Simulation summary

amorphous Al₂O₃ with 7.2 OH/nm², reaction [C6H6N]* + WCl5 → Cl* + [C6H6N]WCl4 at a full inhibitor layer of aniline (bound by aniline + OH* → C6H6N* + H2O; 4.5 per nm²), less one molecule per cell,, lateral cell area 1.11 nm², under 10 Pa of gas / transition-state theory on rev-vdW-DF2//r2SCAN+rVV10 (remark: not checked against measurements; one patch of a glass that a learned potential made; the slab has a lower form; with estimated vibrations) / log10 of the net rate per site in s⁻¹, ignoring competing reactions (250 °C) -3.5 / log10 of the net rate per site in s⁻¹, ignoring competing reactions (400 °C) -3.2 / log10 of the net rate per site in s⁻¹, ignoring competing reactions (550 °C) -2.9
methylated amorphous SiO₂ with 2.8 Si-CH₃/nm² and 1.4 OH/nm² (model of SiOCH), reaction OH* + AcOH → OAc* + H2O (AcOH = acetic acid), lateral cell area 1.45 nm², under 10 Pa of gas / transition-state theory on ωB97M-V//r2SCAN+rVV10 (remark: r2SCAN+rVV10 missed its lab check on sticking probabilities; a lower, reacted state exists; one patch of a glass that a learned potential made; the slab may have a lower form) / log10 of the net rate per site in s⁻¹, ignoring competing reactions (150 °C) -2.2 / log10 of the net rate per site in s⁻¹, ignoring competing reactions (250 °C) -2.0 / log10 of the net rate per site in s⁻¹, ignoring competing reactions (350 °C) -1.9 / log10 of the net rate per site in s⁻¹, ignoring competing reactions (450 °C) -1.8
amorphous Ta₂O₅ with 4.7 OH/nm², reaction [C4H9S]* + Ru(tmm)(CO)3 → [C4H9S]Ru(tmm)(CO)2* + CO (Ru(tmm)(CO)3 = tricarbonyl(trimethylenemethane)ruthenium) at a full inhibitor layer of butanethiol (bound by BuSH + OH* → C4H9S* + H2O; 3.1 per nm²), lateral cell area 1.27 nm², under 10 Pa of gas / transition-state theory on optB88-vdW//r2SCAN+rVV10 (remark: not checked against measurements; an unconfirmed saddle; one patch of a glass that a learned potential made; the slab has a lower form; with estimated vibrations) / log10 of the net rate per site in s⁻¹, ignoring competing reactions (150 °C) -13.8 / log10 of the net rate per site in s⁻¹, ignoring competing reactions (250 °C) -11.4 / log10 of the net rate per site in s⁻¹, ignoring competing reactions (350 °C) -9.7
bare Ru(0001), reaction Ru(chd)(CO)3 → Ru(chd)(CO)2* + CO* (Ru(chd)(CO)3 = tricarbonyl(1,3-cyclohexadiene)ruthenium) at a full inhibitor layer of acetic acid (bound by AcOH → C2H3O2* + ½ H2; 7.6 per nm²), less one molecule per cell,, 1.57 nm² cell, gas at 10 Pa / transition-state theory on r2SCAN+rVV10 (remark: not checked against measurements; from a constrained structure, not a true saddle; the final products' energy is unknown; the inhibitors move aside, over an unknown barrier; with estimated vibrations) / log10 of the net rate per site in s⁻¹, ignoring competing reactions (150 °C) -30.8 / log10 of the net rate per site in s⁻¹, ignoring competing reactions (250 °C) -25.7 / log10 of the net rate per site in s⁻¹, ignoring competing reactions (350 °C) -22.2
W (110), bare, reaction [C4H7O]* + Hf(NEtMe)4 → NEtMe* + [C4H7O]Hf(NEtMe)3* (Hf(NEtMe)4 = tetrakis(ethylmethylamido)hafnium) at a full inhibitor layer of butanal (bound by butanal → C4H7O* + ½ H2; 4.0 per nm²), less one molecule per cell,, lateral cell area 1.48 nm², under 10 Pa of gas / transition-state theory on optB88-vdW//r2SCAN+rVV10 (remark: not checked against measurements; from a constrained structure, not a true saddle; the product can fall back, so it assumes a further step that takes 1 s; with estimated vibrations) / log10 of the net rate per site in s⁻¹, ignoring competing reactions (150 °C) -20.9 / log10 of the net rate per site in s⁻¹, ignoring competing reactions (250 °C) -18.3 / log10 of the net rate per site in s⁻¹, ignoring competing reactions (350 °C) -17.9
bare Cu(111), reaction Hf(NMe2)4 → Hf(NMe2)3* + NMe2* (Hf(NMe2)4 = tetrakis(dimethylamido)hafnium) at a full inhibitor layer of pyridine (bound by pyridine → C5H4N* + ½ H2; 4.7 per nm²), 1.48 nm² cell, gas at 10 Pa / transition-state theory on optB88-vdW//r2SCAN+rVV10 (remark: not checked against measurements; from a constrained structure, not a true saddle; the final products' energy is unknown; the inhibitors move aside, over an unknown barrier; with estimated vibrations) / log10 of the net rate per site in s⁻¹, ignoring competing reactions (150 °C) -47.8 / log10 of the net rate per site in s⁻¹, ignoring competing reactions (250 °C) -39.7 / log10 of the net rate per site in s⁻¹, ignoring competing reactions (350 °C) -34.2
amorphous HfO₂ with 6.7 OH/nm², reaction [C4H9S]* + HfCp2Me2 → Me* + [C4H9S]Hf(C5H5)2Me (HfCp2Me2 = bis(cyclopentadienyl)dimethylhafnium) at a full inhibitor layer of butanethiol (bound by BuSH + OH* → C4H9S* + H2O; 3.3 per nm²), lateral cell area 1.19 nm², under 10 Pa of gas / transition-state theory on optB88-vdW//r2SCAN+rVV10 (remark: not checked against measurements; an unconfirmed saddle; one patch of a glass that a learned potential made; the separated products may be too high; with estimated vibrations) / log10 of the net rate per site in s⁻¹, ignoring competing reactions (150 °C) -7.8 / log10 of the net rate per site in s⁻¹, ignoring competing reactions (250 °C) -6.9 / log10 of the net rate per site in s⁻¹, ignoring competing reactions (350 °C) -6.2
amorphous TiO₂ with 4.1 OH/nm², reaction O-H* + Ru(EtCp)(NC4H4) → O-Ru(EtCp)* + pyrrole (Ru(EtCp)(NC4H4) = (ethylcyclopentadienyl)(pyrrolyl)ruthenium), lateral cell area 1.46 nm², under 10 Pa of gas / transition-state theory on optB88-vdW//r2SCAN+rVV10 (remark: r2SCAN+rVV10 missed its lab check on sticking probabilities; one patch of a glass that a learned potential made; with estimated vibrations) / log10 of the net rate per site in s⁻¹, ignoring competing reactions (150 °C) 2.3 / log10 of the net rate per site in s⁻¹, ignoring competing reactions (250 °C) 4.0 / log10 of the net rate per site in s⁻¹, ignoring competing reactions (350 °C) 4.1 / log10 of the net rate per site in s⁻¹, ignoring competing reactions (450 °C) 3.9